When monoclinic CoGe (monocrystalline with (110) top facet, current flow along [001], zero surface specularity) is calculated with r2SCAN + a Boltzmann size-effect model (remark: not checked against measurements; its bulk resistivity comes from a calculation that missed its lab check), the thin-film resistivity at 295 K (5 nm thick) is 60.3 μΩ cm, the thin-film resistivity at 295 K (10 nm thick) is 49.8 μΩ cm and the thin-film resistivity at 295 K (20 nm thick) is 43.4 μΩ cm.
We ran LAK on r2SCAN geometries on an In atom (bonded to 5 O; 3.50 Å from the defect) at interstitial H (charge -1; as H on metal; nearest metals Ga at 1.9 Å, In at 1.9 Å, Ga at 3.0 Å, Ga at 3.2 Å and Ga at 3.3 Å) in amorphous mixed oxide of indium, gallium and zinc in the atomic proportions 2:3:1 (remark: such values missed their lab check, which had only other elements; a learned potential made the glass; usually not the lowest form at this charge) and found that its quadrupole coupling C_Q of ¹¹⁵In is -67 MHz.
We ran CCSD(T)//ωB97X-D3(BJ) on the gas-phase dissociative ionization e⁻ + Hdmamp → CH2NMe2⁺ + (CH3)2COH + 2 e⁻ (parent molecule: 1-dimethylamino-2-methyl-2-propanol) and found that its thermochemical threshold energy at 0 K is 8.79 eV.
When an O atom (bonded to 1 In, 1 Ga and 2 Zn; 2.47 Å from the defect) at an O vacancy holding one H (charge -1; as H on metal; the missing O was bonded to 1 Ga and 3 Zn; nearest metals Zn at 1.6 Å, Zn at 1.8 Å, Ga at 1.9 Å, Zn at 2.0 Å and In at 3.4 Å) in InGaZnO$_4$ in the amorphous phase is calculated with r²SCAN (remark: not checked against measurements; a learned potential made the glass; metals trap two of the electrons, and in HSE06 such forms are almost never as stable as charge +1; without the cell's charged background, about 0.2 eV higher per unit of positive charge; with the core hole its sign may differ), the initial-state O 1s binding-energy shift (relative to its element's mean in the defect-free film) is 0.60 eV and the initial-state O 1s binding-energy shift (relative to the same atom without the defect) is -0.11 eV.
When the etch step (*O)3SiF + CF3(g) → (*O)2SiF(CF3) + *O• (CF3• breaking the Si-O back bond, from the Si side) on α-cristobalite SiO2(101) with 4.9 F per nm² (1.63 nm² cell) is calculated with HSE06-D3(BJ)//r2SCAN+rVV10, the computed gap of the thin slab with its surface states (before the step) is 8.23 eV, the highest occupied level of the slab (before the step, relative to vacuum) is -10.30 eV, the lowest unoccupied level of the slab (before the step, relative to vacuum) is -2.07 eV, the computed gap of the thin slab with its surface states (at the transition state) is 2.03 eV and the computed gap of the thin slab with its surface states (with the products adsorbed) is 3.24 eV.
We ran r²SCAN on a Ga atom (with a share of the trapped electrons; neighbours O at 1.94, 1.95 and 1.95 Å; nearest metal Zn at 2.35 Å; 2.52 Å from the defect) at interstitial H (charge -1; as a hydroxyl; nearest metals Ga at 2.5 Å, Zn at 2.6 Å, Zn at 2.7 Å, Ga at 2.7 Å and Ga at 3.6 Å) in amorphous gallium zinc oxide with an atomic Ga:Zn ratio of 1:1 (remark: such values missed their lab check; a learned potential made the glass; metals trap two of the electrons; includes a lasting rearrangement of the glass) and found that its quadrupole coupling C_Q of ⁷¹Ga is -35.0 MHz and its field-gradient asymmetry η is 0.27.
When RuHCl$_3$* on Al/Ru-terminated RuAl(110) is calculated with optB88-vdW//rev-vdW-DF2 (remark: the same calculation in rev-vdW-DF2 missed its lab check), the formation energy (against Ru(s), HCl(g) and H2(g)) is -3.22 eV.
We ran r²SCAN on ZnTe (space group F-43m) doped with 2.8×10²⁰ cm⁻³ Br occupying 1.56% of the Te sublattice (periodic dopant array, charge state q = 0, cell fixed to the undoped r2SCAN+rVV10 lattice, no SOC) (remark: not checked against measurements) and found that its band velocity relative to the undoped band's (corrected for the array's band folding, at the Fermi surface) is 0.99, its spectral weight kept by the unfolded band (at the Fermi surface) is 97 %, its share of the band on Br (at the Fermi surface) is 1.1 % and its share of the band on the replaced atom before doping (at the Fermi surface) is 0.7 %.
We ran r²SCAN on an O vacancy with added H near the interface of amorphous Al2O3 on amorphous InGaZnO4 (0.4 Å into the amorphous Al2O3 from interface 2) (remark: one site in one model; one charge is only metastable; the passivant doesn't stay bonded at the defect; the defect moves or rebonds away from this site; includes a wider rearrangement of the stack; an unsure charge correction; its depth differs with its charge; the same calculation in HSE06 missed its lab check) and found that its transition level above valence band of amorphous InGaZnO4 (+3/+2) is 4.00 eV and its transition level above valence band of amorphous InGaZnO4 (+3/+1) is 2.65 eV.
When an ordered monolayer of the phosphonic acid C11H23O3P (R-PO(OH)2 → RPO3H* + H*, R = undec-10-enyl, H* on a surface anion) on bare rutile SnO2(110) (4.66 molecules per nm², 2 per cell) is calculated with BEEF-vdW on rev-vdW-DF2 geometries (remark: not checked against measurements; sensitive to the slab's thickness; not every molecule is bonded to the surface; protons moved, so the layer isn't quite the equation's product), the reaction energy per molecule (from the uncoated surface and the gas, negative if favourable) is -2.58 eV.
We ran harmonic transition-state theory on optB88-vdW//rev-vdW-DF2 on the bond scission of adsorbed CCCHC(O)CO that gives CCCHC(C)O* and O* on rhodium (100) (remark: the same calculation in rev-vdW-DF2 missed its lab check on barriers) and found that its log10 of the forward rate constant in s⁻¹ (200 °C) is 1.4, its log10 of the forward rate constant in s⁻¹ (300 °C) is 3.4, its log10 of the forward rate constant in s⁻¹ (400 °C) is 4.8 and its log10 of the backward rate constant in s⁻¹ (300 °C, per site at unit coverages) is 4.1.
We ran r2SCAN on HSE06 geometries on Al substituting for Si complexed with B substituting for C in 4H-SiC (4H polytype, charge -1, spin 1/2, on the hexagonal site of Si and the quasi-cubic site of C, about Cs symmetry, nucleus: Al with 3 C at 1.96 Å and 1 B at 2.12 Å, part of the defect, 2.12 Å from the atom with the most spin) (remark: the isotropic part lacks core polarization) and found that its isotropic ²⁷Al hyperfine coupling a is 80.3 MHz and its axial ²⁷Al hyperfine coupling b (A∥ = a + 2b) is 27.9 MHz.
We ran ωB97M-V//r2SCAN+rVV10 on the reaction Ga(CF3COO)* + F* + CF3COOH(g) → Ga(CF3COO)2* + HF(g) at a top Ga atom (originally bonded to 3 F and 2 O) on fluorinated β-Ga2O3(010), with 11.6 F per nm² (1.37 nm² cell) (remark: not checked against measurements; the surface is metastable, as it has a lower form) and found that its reaction energy of the ligand's uptake is -0.44 eV.
We ran r²SCAN on a free-standing 1.34 nm thick (0001) film of Re (space group P63/mmc) (6 atomic layers) and found that its relaxed interlayer spacing (layers 1 and 2 from the top) is 2.080 Å, its relaxed interlayer spacing (layers 2 and 3 from the top) is 2.331 Å and its relaxed interlayer spacing (layers 3 and 4 from the top) is 2.142 Å.
We ran LC-ωPBE on an unsaturated Ga bond with As_2O back-bonds near the interface of Al$_2$O$_3$ on cation-terminated In$_{0.5}$Ga$_{0.5}$As(001) (0.5 Å into the In0.5Ga0.5As from interface 2, the lower cation-terminated (001) face of In0.5Ga0.5As against Al2O3, total charge 0, reaction: Ga• + H2 → Ga-H + H) (remark: one path at one site in one model; not checked against measurements) and found that its reaction energy from separated reactants to separated products is 1.19 eV.
When a C atom (bonded to H, 2 C and Hf; one of 10 alike) of intact adsorbed HfCp2Cl2 on Mo(110), with half a layer of O in threefold hollows (2×1) (coverage 0.89 per nm²) is calculated with PBEsol ΔSCF on r2SCAN+rVV10 geometries (remark: not checked against measurements; the hole is probably overscreened in this small cell), the core-level C 1s binding-energy shift (relative to C bonded to H, 2 C and Hf in gaseous HfCp2Cl2, after adding the adsorbate-free surface's work function) is -0.24 eV.
When Ir(cod)Cp adsorbed on Ir(211) precovered with 5.5 H per nm² (1.82 nm² cell, cod: 1,5-cyclooctadiene) is calculated with rev-vdW-DF2, the net Bader charge on the adsorbate is 0.27 e, the work function change on adsorption is -1.24 eV and the highest harmonic wavenumber of the adsorbate is 3106 cm-1.
We ran RPBE ΔSCF on r2SCAN+rVV10 geometries on a C atom (bonded to H, 2 C and Ru, and to Pd of the surface) of intact adsorbed Ru(EtCp)2 on clean Pd(111) surface (coverage = 0.95/nm2) (remark: its lab check passed, but had no case like this; partly dissociated, with a bond stretched by over 18%) and found that its core-level C 1s binding energy (from the Fermi level, calibrated to one measured line) is 284.34 eV.
When a substitutional Pt impurity complexed with a substitutional Se impurity in diamond cubic Si (spin magnetic moments of 1 and 2 μB in charge states +1 and 0, respectively) is calculated with HSE (remark: the spin is unsure; such values missed their lab check), the relaxation energy (charge +1, from the geometry of charge 0) is 0.13 eV, the Huang Rhys factor (charge +1, from the geometry of charge 0) is 6.2, the effective phonon energy (charge +1, along the +1/0 configuration coordinate) is 21 meV, the relaxation energy (charge 0, from the geometry of charge +1) is 0.12 eV, the Huang Rhys factor (charge 0, from the geometry of charge +1) is 6.0 and the effective phonon energy (charge 0, along the +1/0 configuration coordinate) is 20 meV.
When an O atom (bonded to 2 In and 2 Zn; 3.69 Å from the defect) at interstitial H (charge +1; as a hydroxyl; nearest metals Zn at 2.4 Å, In at 2.5 Å, Zn at 2.5 Å, Ga at 2.6 Å and Zn at 2.7 Å) in amorphous mixed oxide of indium, gallium and zinc in the atomic proportions 3:2:1 is calculated with r²SCAN (remark: such values missed their lab check; a learned potential made the glass), the quadrupole coupling C_Q of ¹⁷O is 2.10 MHz and the field-gradient asymmetry η is 0.56.
We ran LAK on r2SCAN geometries on a Ga atom (neighbours O at 1.87, 1.87 and 1.95 Å; H at 1.56 Å; nearest metal Ga at 3.03 Å; 1.56 Å from the defect) at an O vacancy holding one H (charge +1; as H on metal; the missing O was bonded to 2 Ga and 1 Zn; nearest metals Ga at 1.8 Å, Ga at 2.2 Å, Zn at 2.4 Å, Ga at 2.9 Å and Ga at 3.1 Å) in amorphous gallium zinc oxide with an atomic Ga:Zn ratio of 5:1 (remark: such values missed their lab check; a learned potential made the glass) and found that its quadrupole coupling C_Q of ⁷¹Ga is -22.8 MHz and its field-gradient asymmetry η is 0.65.
When the dissociation of adsorbed SiH$_2$I$_2$ into adsorbed SiHI$_2$ and H on Co/Si-terminated CoSi(100) with 8.5 preadsorbed Cl atoms per nm² (A = 1.17 nm²) is calculated with rev-vdW-DF2 (remark: not checked against measurements; the surface itself rearranges; it may split as it lands; the layer rearranges into a higher form than its reference, and a lower one may exist), the reaction energy (each species adsorbed separately) is 1.19 eV.
When interstitial oxygen near the interface between amorphous Al$_2$O$_3$ and bixbyite In$_2$O$_3$(001) (depth 2.7 Å in a-Al$_2$O$_3$ from interface 2, q = +2: 1 Al, 1 In and 1 O neighbours, q = -2: 2 Al and 2 In neighbours) is calculated with r²SCAN (remark: one site in one model; the defect moves or rebonds away from this site; not converged with the cell's size; its depth differs with its charge; the same calculation in HSE06 missed its lab check), the effective correlation energy U (charge 0) is 1.15 eV.
When the reaction Al-O + NH3 → Al-NH2 + H-O of one molecule with one Al-O bond in LaAlO$_3$ glass (at one 1.78 Å bond picked for a low transition state and for a low product, with the attacked Al bonded to 4 O, and the leaving O to 3 Al and 1 La at angles of 91°, 92° and 175° to the bond, before the molecule comes) is calculated with r2SCAN+rVV10 (remark: a learned potential made the glass), the Bader charge of the attacked Al is 2.47 e and the Bader charge of the leaving O is -1.65 e.
When the CsCl-type RuAl(110) / NaCl-type TaN(111) (7 atomic planes, N-terminated) / CsCl-type RuAl(110) junction (layers named in order from the bottom, domain matching 8:12:8 in surface cells, strain within 3%, close-packed rows offset in azimuth by 7° then 7° relative to the preceding layer) is calculated with r²SCAN (remark: an idealized interface; a layer is distorted or partly rebuilt), the net Bader charge per area of the lower RuAl is -3.4 e/nm², the net Bader charge per area of the TaN is 6.6 e/nm² and the net Bader charge per area of the upper RuAl is -3.2 e/nm².
When the C interstitial in hexagonal NbSi$_2$ (space group P6$_2$22) (minimum-energy position, 4 Si around C, diamond as the C source) is calculated with r2SCAN+rVV10 on rescaled r2SCAN geometries (remark: not checked against measurements), the solution energy (without zero-point energy) is 2.78 eV.
We ran HISS + one-dimensional multiphonon theory with HSE06 coupling on Fe on Al's site in wurtzite AlN (space group P63mc) (net spin 4 μB at charge +1 and 5 μB at charge 0) (remark: near or past the s-wave limit, so it only shows fast capture; such values missed their lab check badly, and real capture can be far faster) and found that its direct multiphonon capture cross-section at 300 K (hole capture at charge 0) is 3.8e-14 cm².
We ran optB86b-vdW on r2SCAN geometries on vacancy-mediated Ta diffusion in hexagonal WC (space group P$\bar{6}$m2) (on the W sublattice, in a pair with one W vacancy) (remark: not checked against measurements) and found that its solute-vacancy binding energy (positive if they attract) is 0.25 eV.
We ran PBEsol on HSE06 geometries on Cl substituting for O complexed with Ge substituting for Al in α-Al$_2$O$_3$ (charge +1, spin 1/2, about C1 symmetry, nucleus: O with 3 Al at 1.85 to 2.01 Å and 1 Ge at 2.18 Å, 2.18 Å from the atom with the most spin) (remark: this charge is never the stable one; the sign means little, as η is near 1) and found that its quadrupole coupling eQVzz/h of ¹⁷O is -1.76 MHz.
We ran HISS + one-dimensional multiphonon theory with HSE06 coupling on N substituting for O complexed with an In vacancy defect in c-In$_2$O$_3$ (In site with O coordination number 6 and average bond distance 2.19 Å, supercell moment 0 μB for charge +2, 1 μB for charge +1) (remark: it has rearranged away from the named sites; one charge is never the lowest (negative U); the host also self-traps holes; the repulsion is overstated; such values missed their lab check badly, and real capture can be far faster) and found that its direct multiphonon capture cross-section at 300 K (hole capture at charge +1) is 2.3e-24 cm².
We ran optB86b-vdW on a bilayer of SnSSe (Se-Sn-S from the bottom) on GaSe sliding from AbbA BcA to AbbA CaB stacking (stacking written from the bottom layer up, anion sites capitalized, lattice mismatch fully accommodated by strain) (remark: not checked against measurements; sensitive to the choice of valence shells) and found that its interlayer binding energy (in AbbA BcA stacking) is 19.44 meV/Å², its sliding barrier (out of AbbA BcA stacking) is 16.68 meV per unit cell, its sliding barrier per area (out of AbbA BcA stacking) is 1.361 meV/Å², its sliding barrier (out of AbbA CaB stacking) is 13.24 meV per unit cell and its peak interlayer shear stress (out of AbbA BcA stacking) is 294 MPa.
When the Be interstitial in cubic Mo$_3$Si (space group Pm$\bar{3}$n) is calculated with optB86b-vdW on r2SCAN geometries (remark: not checked against measurements), the solution energy (against bulk Be) is 4.35 eV.